{"formula": "triclinic NaAg2RhCl8", "sg": "P-1, triclinic", "xc": "r2SCAN+rVV10", "4d-projected electron count per Ag site in the occupied bands": 9.6, "occupied Ag 4d band center relative to the valence band maximum [eV]": -3.19, "4d-projected electron count per Rh site in the occupied bands": 7.6, "occupied Rh 4d band center relative to the valence band maximum [eV]": -2.37, "3p-projected electron count per Cl site in the occupied bands": 5.4, "occupied Cl 3p band center relative to the valence band maximum [eV]": -2.66}
{"formula": "orthorhombic La2RhIr4B4", "sg": "Fmmm, orthorhombic", "xc": "r2SCAN", "5d-projected electron count per La site in the occupied bands": 2.1, "occupied La 5d band center relative to the Fermi level [eV]": -3.48, "4f-projected electron count per La site in the occupied bands": 0.2, "occupied La 4f band center relative to the Fermi level [eV]": -2.55, "4d-projected electron count per Rh site in the occupied bands": 8.1, "occupied Rh 4d band center relative to the Fermi level [eV]": -3.45}
{"formula": "orthorhombic Ca2Zn2Sn", "sg": "Immm, orthorhombic", "xc": "r2SCAN", "3d-projected electron count per Zn site in the occupied bands": 10, "occupied Zn 3d band center relative to the Fermi level [eV]": -7.61, "5s-projected electron count per Sn site in the occupied bands": 1.7, "occupied Sn 5s band center relative to the Fermi level [eV]": -7.66, "5p-projected electron count per Sn site in the occupied bands": 4.2, "occupied Sn 5p band center relative to the Fermi level [eV]": -2.53}
{"formula": "tetragonal HfAu3", "sg": "I4/mmm, tetragonal", "xc": "r2SCAN", "5d-projected electron count per Hf site in the occupied bands": 3.1, "occupied Hf 5d band center relative to the Fermi level [eV]": -3.26, "5d-projected electron count per Au site in the occupied bands": 9.6, "occupied Au 5d band center relative to the Fermi level [eV]": -5.12}
{"formula": "Al2Te5", "sg": "Cmc21", "xc": "r2SCAN+rVV10", "3p-projected electron count per Al site in the occupied bands": 1.8, "5s-projected electron count per Te site in the occupied bands": 1.8, "occupied Te 5s band center relative to the valence band maximum [eV]": -10.88, "5p-projected electron count per Te site in the occupied bands": 4.2, "occupied Te 5p band center relative to the valence band maximum [eV]": -2.60}
{"formula": "orthorhombic ScNiRhCu", "sg": "Pmmm, orthorhombic", "xc": "r2SCAN", "3d-projected electron count per Sc site in the occupied bands": 2.0, "occupied Sc 3d band center relative to the Fermi level [eV]": -2.47, "3d-projected electron count per Ni site in the occupied bands": 8.9, "occupied Ni 3d band center relative to the Fermi level [eV]": -1.35, "4d-projected electron count per Rh site in the occupied bands": 8.5, "occupied Rh 4d band center relative to the Fermi level [eV]": -2.33}
{"formula": "tetragonal BaCrRuP2", "sg": "I-4m2, tetragonal", "xc": "r2SCAN", "3p-projected electron count per P site in the occupied bands": 3.9, "occupied P 3p band center relative to the Fermi level [eV]": -3.99}
{"formula": "monoclinic CoPd2Te4", "sg": "C2/m, monoclinic", "xc": "r2SCAN", "5p-projected electron count per Te site in the occupied bands": 4.2, "occupied Te 5p band center relative to the Fermi level [eV]": -3.76}